{"formula": "HfTi₂SiO₈", "sg": "No. 35", "case": "substitutional Fe impurity at the Ti site (site 2 of 2), 1 in 4", "xc": "r²SCAN+rVV10", "computed largest energy gap near the Fermi level [eV]": 0.553, "computed ε(lowest unoccupied) − ε(highest occupied) [eV]": 0.487}
{"formula": "Fe₂Pd₈Au", "sg": "No. 12", "xc": "PBEsol", "DOS near E_F (about ±0.4 eV) [states/eV per atom]": 0.875, "spin polarisation of the electronic states near the Fermi level [%]": -36.31, "G_H [GPa]": 66.83, "VRH Young's modulus [GPa]": 179.8, "maximum spin magnetic moment on a single atom [μB]": 3.268, "Poisson's ratio (Voigt–Reuss–Hill average)": 0.345}
{"formula": "InSn", "sg": "No. 187", "case": "(112̄0) surface, 19.4 Å film", "xc": "HSE12", "computed bandgap energy [eV]": 0.00, "measured": "bulk InSn (phase not stated): band gap 0 eV (a metal, no gap)"}
{"formula": "PbCd2SeTe2", "sg": "Cm", "case": "(010) surface, 11.3 Å film", "xc": "r²SCAN", "computed bandgap energy [eV]": 1.63}
{"formula": "SrLa₂Ni₉", "sg": "No. 166", "xc": "PBEsol", "cell parameter a [angstrom]": 5.005, "unit-cell parameter c [angstrom]": 24.38}
{"formula": "LaNi2GeN", "sg": "C2/c", "case": "neutral Ni vacancy, 30-atom cell", "xc": "HSE12s", "DOS near E_F (about ±0.4 eV) [states/eV per atom]": 0.376}
{"formula": "BaAu₂VSe₄", "sg": "No. 23", "case": "(0 0 1) surface, 8.3 Å film", "xc": "PBEsol", "surface energy γ [J/m²]": 0.25}
{"formula": "Na₄MgSi₂Se₆", "sg": "No. 5", "xc": "HISS", "computed largest energy gap near the Fermi level [eV]": 4.156, "computed ε(lowest unoccupied) − ε(highest occupied) [eV]": 4.156, "measured": "band gap 2.85 eV (monoclinic)"}
{"formula": "SrAlVO5", "sg": "C2/c", "case": "neutral V vacancy, 32-atom cell", "xc": "PBEsol", "total spin magnetic moment of the cell [μB]": 1, "maximum spin magnetic moment on a single atom [μB]": 0.399}
{"formula": "cubic perovskite BaMoO₃", "xc": "HSE12", "DOS near E_F (about ±0.4 eV) [states/eV per atom]": 0.265}
{"formula": "PuSb", "sg": "Fm-3m", "case": "(001) surface, 12.3 Å film", "xc": "WC", "total magnetic moment per atom [μB per atom]": 2.52}
{"formula": "In3BNP3", "sg": "Cm", "xc": "MACE-MPA-0 (machine-learned potential)", "E_f [eV per atom]": -0.05}
{"formula": "Ni₄Co₄Si₃Ge", "sg": "No. 6", "xc": "HSE06", "E_f [eV per atom]": -0.21}
{"formula": "YZnIn₂", "sg": "No. 123", "case": "substitutional Sc impurity at the Y site, 1 in 8", "xc": "PBEsol", "DOS near E_F (about ±0.4 eV) [states/eV per atom]": 0.366}
{"formula": "reidite (ZrSiO₄)", "case": "substitutional Sb impurity at the Zr site, 1 in 4", "xc": "r²SCAN", "substitution energy [eV]": 8.69}
{"formula": "CaCu₂Al", "case": "thin (112̄0)-oriented layer, about 10 Å thick, with Ga for the outermost Al", "xc": "r²SCAN", "computed bandgap energy [eV]": 0.00}